When an In atom (with a share of the trapped electrons; neighbours O at 2.21, 2.26, 2.34 and 2.54 Å; nearest metal Ga at 3.19 Å; 1.75 Å from the defect) at an O vacancy (charge 0; the missing O was bonded to 1 In, 1 Ga and 1 Zn; nearest metals In at 1.8 Å, Ga at 2.5 Å, Zn at 2.6 Å, Zn at 2.7 Å and In at 3.3 Å) in amorphous InGaZnO_x (In/Ga/Zn molar ratio 3/2/1) is calculated with LAK ΔSCF on r²SCAN geometries (remark: not checked against measurements; a learned potential made the glass; it may ionize in a larger cell), the In 3d core-level binding energy shift relative to the In average in the defect-free film is -0.88 eV.
When an In atom (neighbours O at 2.08, 2.08, 2.13, 2.19 and 2.23 Å; nearest metal Ga at 3.00 Å; 2.73 Å from the defect) at interstitial H (charge +1; as a hydroxyl; nearest metals Ga at 2.3 Å, Ga at 2.5 Å, In at 2.7 Å, In at 2.8 Å and Ga at 3.3 Å) in indium gallium oxide (amorphous, 1 In per 1 Ga) is calculated with HSE06 ΔSCF on r²SCAN geometries (remark: not checked against measurements; a learned potential made the glass; includes a lasting rearrangement of the glass; without the cell's charged background, about 0.2 eV higher per unit of positive charge), the In 3d core-level binding energy shift relative to the In average in the defect-free film is 0.43 eV.
When F on O's site next to In on Ga's site in beta-Ga2O3 [C2/m] (charge +1, on the Ga site with 6 O at 1.94 to 2.07 Å and the O site with 3 Ga at 1.84 to 1.94 Å, atom: In with 5 O at 2.05 to 2.17 Å and 1 F at 2.23 Å, part of the defect) is calculated with r²SCAN ΔSCF (remark: such values missed their lab check, which had only other elements), the In 3d core-level shift with respect to In_Ga in the 0 charge state is 0.80 eV, the In 3d initial-state CLS vs. In_Ga (q = 0) is 0.77 eV and the final-state component of the In 3d CLS (vs. In_Ga with q = 0) is 0.03 eV.
When an In atom (with a share of the trapped electrons; neighbours O at 2.11, 2.17, 2.24, 2.26 and 2.34 Å; nearest metal In at 2.91 Å; 2.42 Å from the defect) at an O vacancy holding one H (charge -1; as H on metal; the missing O was bonded to 4 In; nearest metals In at 2.0 Å, In at 2.2 Å, In at 2.3 Å, In at 2.4 Å and Zn at 3.3 Å) in indium zinc oxide (amorphous, 5 In per 1 Zn) is calculated with LAK ΔSCF on r²SCAN geometries (remark: not checked against measurements; a learned potential made the glass; it may ionize in a larger cell; metals trap two of the electrons, and in HSE06 such forms are almost never as stable as charge +1; without the cell's charged background, about 0.2 eV higher per unit of positive charge), the In 3d core-level binding energy shift relative to the In average in the defect-free film is -0.50 eV.
When an In atom (with a share of the trapped electrons; neighbours O at 2.15, 2.17, 2.20, 2.21 and 2.39 Å; nearest metal In at 2.87 Å; 6.51 Å from the defect) at interstitial H (charge -1; as a hydroxyl; nearest metals Ga at 2.4 Å, Ga at 2.4 Å, In at 3.0 Å, In at 3.0 Å and Zn at 3.3 Å) in amorphous InGaZnO_x (In/Ga/Zn molar ratio 3/1/1) is calculated with HSE06 ΔSCF on r²SCAN geometries (remark: not checked against measurements; a learned potential made the glass; metals trap two of the electrons, and in HSE06 such forms are almost never as stable as charge +1; includes a lasting rearrangement of the glass; without the cell's charged background, about 0.2 eV higher per unit of positive charge), the In 3d core-level binding energy shift relative to the In average in the defect-free film is -0.37 eV.
We ran r²SCAN ΔSCF on an In atom (neighbours O at 2.07, 2.08, 2.17, 2.17 and 2.44 Å; nearest metal Ga at 3.00 Å) in amorphous In-Ga-Zn oxide (In:Ga:Zn = 4:1:1) (defect-free, quenched sample 6) (remark: not checked against measurements; a learned potential made the glass) and found that its In 3d core-level binding energy shift relative to the In average in the defect-free film is 0.36 eV.
We ran HSE06 ΔSCF on r²SCAN geometries on In on Cd's site next to a vacancy of Te in zinc-blende CdTe [F-43m] (charge -1, atom: In with 3 Te at 3.10 to 3.16 Å and 2 Cd at 3.66 Å, part of the defect) (remark: such values missed their lab check, which had only other elements) and found that its In 3d core-level shift with respect to In_Cd in the +1 charge state is -1.50 eV.
When an In atom (with a share of the trapped electrons; neighbours O at 2.08, 2.12, 2.47 and 2.56 Å; nearest metal Zn at 2.54 Å; 1.86 Å from the defect) at an O vacancy holding one H (charge -1; as H on metal; the missing O was bonded to 1 In and 2 Zn; nearest metals Zn at 1.7 Å, In at 1.9 Å, Zn at 2.0 Å, Zn at 3.1 Å and Zn at 3.4 Å) in indium zinc oxide (amorphous, 1 In per 1 Zn) is calculated with r²SCAN ΔSCF (remark: not checked against measurements; a learned potential made the glass; it may ionize in a larger cell; metals trap two of the electrons, and in HSE06 such forms are almost never as stable as charge +1; without the cell's charged background, about 0.2 eV higher per unit of positive charge), the In 3d core-level binding energy shift relative to the In average in the defect-free film is -0.68 eV.